Computed values

According to DFT-PBEsol, Cu3HfS4 in P-43m, cubic has a ρ(300 K) of 102.1 μΩ·cm.
According to DFT-HSE06, SnZnSc2N4 in Pm, monoclinic has a calculated minimum direct band gap of 2.128 eV.